Calculated properties

| Formula | Case | Theory | Remark | Result |
|---|---|---|---|---|
| near-interface hydrogen interstitial in a-HfO2/ML-WSe2 | amorphous HfO2 layer, 6.7 Å away from interface 2, bonded to 1 oxygen when the charge is +1 and to 2 hafnium when it is -1 | HISS | one site in one model; shallow levels aren't counted | lowest-energy charge state when the Fermi level lies at the monolayer WSe2 valence-band edge 1 e; charge state with the lowest formation energy for E_F at the CBM of ML WSe2 -1 e |
| gas-phase reaction V(NtBu)Et3 → V(NtBu)Et2 + Et | - | ωB97M(2)//PBE0-D3(BJ) | - | reaction enthalpy for bond cleavage at 298 K 239.6 kJ/mol |
| F at the Σ9 (114)[1-10] symmetric tilt grain boundary in fcc Ir | substituting for Ir 2.6 Å from the boundary plane, one solute atom per 1.25 nm² | r2SCAN meta-GGA | this method missed its lab check | segregation energy relative to a substitutional site in bulk Ir (negative = favorable segregation) -1.55 eV |
| a-InGaZnO4 | O atom (bonded to 2 In, 1 Ga and 1 Zn; 2.94 Å from the defect) at an O vacancy holding one H (charge -1; as H on metal; the missing O was bonded to 2 In, 1 Ga and 1 Zn; nearest metals In at 2.1 Å, Ga at 2.1 Å, Zn at 2.2 Å, In at 2.3 Å and Zn at 3.3 Å) | LAK on r2SCAN geometries | such values missed their lab check; a learned potential made the glass; it may ionize in a larger cell; metals trap two of the electrons, and in HSE06 such forms are almost never as stable as charge +1 | ¹⁷O NMR quadrupolar coupling parameter C_Q 2.07 MHz |